- InAl3O6 (R-3), neutral Al interstitial, 30-atom cell: DFT-PBEsol (remark: doubtful) total magnetization of the cell 0.245 μB, max. atomic spin moment m_s 0.088 μB